DFT results

We ran r2SCAN on an O atom (bonded to 3 Ga; 1.98 Å from the defect) at interstitial H (charge -1; as a hydroxyl; nearest metals Ga at 2.5 Å, Zn at 2.6 Å, Ga at 2.6 Å, In at 2.8 Å and Ga at 3.0 Å) in a-InGaZnO4 cooled at a rate of 270 × 10¹² K/s (remark: such values missed their lab check; a learned potential made the glass; metals trap two of the electrons, and in HSE06 such forms are almost never as stable as charge +1; includes a lasting rearrangement of the glass) and found that its quadrupole coupling C_Q of ¹⁷O is 4.63 MHz and its field-gradient asymmetry η is 0.15.